{"compound": "SrCaSi", "space_group": "Pnma", "method": "derived from G0W0 from r2SCAN (with r2SCAN's spin-orbit coupling added)", "calculated mismatch between 0.95 eV and the gap by G0W0 with spin-orbit coupling [eV]": 0.05}
{"compound": "Ca3AsH3", "space_group": "Pm-3m", "method": "derived from G0W0 from r2SCAN (with r2SCAN's spin-orbit coupling added)", "calculated mismatch between 0.95 eV and the gap by G0W0 with spin-orbit coupling [eV]": 3.33}
{"compound": "LiB₃", "space_group": "I4̄m2", "method": "derived from G0W0 from r2SCAN (without spin-orbit coupling, for such light atoms)", "calculated mismatch between 0.95 eV and the gap by G0W0 with spin-orbit coupling [eV]": 0.47}
{"compound": "Tl₂P₂S₆", "space_group": "Immm", "method": "derived from G0W0 from r2SCAN (with r2SCAN's spin-orbit coupling added)", "calculated mismatch between 0.95 eV and the gap by G0W0 with spin-orbit coupling [eV]": 2.06}